WGeO4 [Pnna] by r²SCAN -> mean electron mass 1.92 electron masses
KYNb2O6 [I-42m] by PBEsol -> density of states within about 0.2 eV of the Fermi level 0.380 states/eV per atom
C16H16N2S4 [P-1] by r2SCAN+D3(BJ) (remark: doubtful) -> hole mass (harmonic mean over directions) 6.391 m_e
Mg4Hg3S6Se [R3m] by r²SCAN -> calculated band gap 0.9 eV